Simulation summary

Within DFT (r2SCAN), orthorhombic Al₃Cu₂NiSc₂Y in #38 is found to have a mean Bader basin volume (Y) of 15.3 Å³, a mean Bader basin volume (Sc) of 11.8 Å³, a mean Bader basin volume (Ni) of 26.1 Å³, a mean Bader basin volume (Cu) of 24.1 Å³ and a mean Bader basin volume (Al) of 13.8 Å³.

Within DFT (r2SCAN), BaPt2In in P63/mmc is found to have a mean Bader basin volume (Ba) of 28.5 Å³, a mean Bader basin volume (Pt) of 27.0 Å³ and a mean Bader basin volume (In) of 21.7 Å³.

Within DFT (r2SCAN), La12Co6Al in Im-3 is found to have a mean Bader basin volume (La) of 28.3 Å³, a mean Bader basin volume (Co) of 22.4 Å³ and a mean Bader basin volume (Al) of 43.4 Å³.

tetragonal BiYTe in #129 was studied in r²SCAN+rVV10, where its mean Bader basin volume (Y) equals 16.9 Å³, its mean Bader basin volume (Bi) equals 32.5 Å³ and its mean Bader basin volume (Te) equals 39.2 Å³.

tetragonal Al₈Ni₄Sc in #139 was studied in DFT (r2SCAN), where its mean Bader basin volume (Sc) equals 11.5 Å³, its mean Bader basin volume (Ni) equals 21.3 Å³ and its mean Bader basin volume (Al) equals 10.3 Å³.

Within r²SCAN+rVV10, InAlSb2 in R3m is found to have a mean Bader basin volume (In) of 26.5 Å³, a mean Bader basin volume (Al) of 11.1 Å³ and a mean Bader basin volume (Sb) of 44.8 Å³.

Within DFT (r2SCAN), monoclinic Ga₅Pt₂La₄ in #10 is found to have a mean Bader basin volume (La) of 22.8 Å³, a mean Bader basin volume (Pt) of 25.6 Å³ and a mean Bader basin volume (Ga) of 24.8 Å³.

monoclinic Pt₃SrSb₂ in #12 was studied in DFT (r2SCAN), where its mean Bader basin volume (Sr) equals 18.4 Å³, its mean Bader basin volume (Pt) equals 23.0 Å³ and its mean Bader basin volume (Sb) equals 21.2 Å³.

rhombohedral Rb₂ThB₂O₆ in #166 was studied in DFT (r2SCAN), where its mean Bader basin volume (Rb) equals 24.1 Å³, its mean Bader basin volume (Th) equals 18.3 Å³, its mean Bader basin volume (B) equals 1.7 Å³ and its mean Bader basin volume (O) equals 17.0 Å³.

Within r²SCAN+rVV10, Y4Ni3Bi8 in P-4m2 is found to have a mean Bader basin volume (Y) of 16.9 Å³, a mean Bader basin volume (Ni) of 15.8 Å³ and a mean Bader basin volume (Bi) of 32.6 Å³.

cubic Cr₂GaTe₄ in #227 was studied in r²SCAN+rVV10, where its mean Bader basin volume (Ga) equals 19.9 Å³, its mean Bader basin volume (Cr) equals 12.6 Å³ and its mean Bader basin volume (Te) equals 36.0 Å³.

orthorhombic HgCeRbTe₃ in #63 was studied in r²SCAN+rVV10, where its mean Bader basin volume (Rb) equals 29.3 Å³, its mean Bader basin volume (Ce) equals 22.5 Å³, its mean Bader basin volume (Hg) equals 27.3 Å³ and its mean Bader basin volume (Te) equals 46.6 Å³.

Within r²SCAN+U+rVV10, tetragonal FeTlBr₄ in #141 is found to have a mean Bader basin volume (Tl) of 30.2 Å³, a mean Bader basin volume (Fe) of 12.6 Å³ and a mean Bader basin volume (Br) of 41.0 Å³.

vacancy-ordered double perovskite cesium zirconium chloride was studied in r²SCAN+rVV10, where its mean Bader basin volume (Cs) equals 36.0 Å³, its mean Bader basin volume (Zr) equals 11.5 Å³ and its mean Bader basin volume (Cl) equals 31.6 Å³.

Within DFT (r2SCAN), tetragonal PdIr₂Mg₂Sc₅ in #127 is found to have a mean Bader basin volume (Sc) of 13.1 Å³, a mean Bader basin volume (Mg) of 15.9 Å³, a mean Bader basin volume (Ir) of 38.4 Å³ and a mean Bader basin volume (Pd) of 32.8 Å³.

Within r²SCAN+rVV10, trigonal HfUBaS₆ in #163 is found to have a mean Bader basin volume (Ba) of 28.1 Å³, a mean Bader basin volume (U) of 17.4 Å³, a mean Bader basin volume (Hf) of 12.3 Å³ and a mean Bader basin volume (S) of 32.1 Å³.

triclinic BiK₃O₄ in #2 was studied in DFT (r2SCAN), where its mean Bader basin volume (K) equals 20.2 Å³, its mean Bader basin volume (Bi) equals 16.3 Å³ and its mean Bader basin volume (O) equals 18.5 Å³.

tetragonal BiCa₈As₅ in #82 was studied in r²SCAN+rVV10, where its mean Bader basin volume (Ca) equals 14.7 Å³, its mean Bader basin volume (Bi) equals 46.6 Å³ and its mean Bader basin volume (As) equals 40.2 Å³.

trigonal PaLiRbBr₆ in #163 was studied in r²SCAN+rVV10, where its mean Bader basin volume (Rb) equals 29.4 Å³, its mean Bader basin volume (Li) equals 4.0 Å³, its mean Bader basin volume (Pa) equals 20.8 Å³ and its mean Bader basin volume (Br) equals 42.6 Å³.

Within DFT (r2SCAN), Y2MoO3(SeO3)3 in P-1 is found to have a mean Bader basin volume (Y) of 12.2 Å³, a mean Bader basin volume (Mo) of 9.2 Å³, a mean Bader basin volume (Se) of 13.3 Å³ and a mean Bader basin volume (O) of 13.6 Å³.

triclinic FeSb₂O₃Br₂ in #2 was studied in r²SCAN+U+rVV10, where its mean Bader basin volume (Fe) equals 10.7 Å³, its mean Bader basin volume (Sb) equals 21.9 Å³, its mean Bader basin volume (O) equals 13.3 Å³ and its mean Bader basin volume (Br) equals 35.0 Å³.

Within r²SCAN+U, orthorhombic TlMnCl₃ (thallium manganese chloride) in #62 is found to have a mean Bader basin volume (Tl) of 30.6 Å³, a mean Bader basin volume (Mn) of 11.2 Å³ and a mean Bader basin volume (Cl) of 28.2 Å³.

Within r²SCAN+U, monoclinic MoLaBa₂O₆ in #12 is found to have a mean Bader basin volume (Ba) of 23.6 Å³, a mean Bader basin volume (La) of 17.6 Å³, a mean Bader basin volume (Mo) of 9.3 Å³ and a mean Bader basin volume (O) of 14.2 Å³.

Within DFT (r2SCAN), monoclinic Nb₈C₃N₂ in #12 is found to have a mean Bader basin volume (Nb) of 14.4 Å³, a mean Bader basin volume (C) of 11.1 Å³ and a mean Bader basin volume (N) of 10.2 Å³.